crystal, space group, system, functional, surface energy [J/m²]
MgCd₂SSe₂, "Imm2, No. 44", "(100) surface, film thickness 12.6 Å", PBEsol, 0.42